{"formula": "Ba3Mg2ZnCu6", "sg": "C2/m", "xc": "HSE", "remark": "doubtful: it includes the strain energy of another functional's geometry", "mixing energy relative to BaMgCu₂ and BaZnCu₂ in the R3̄m structure [meV/atom]": 3.264}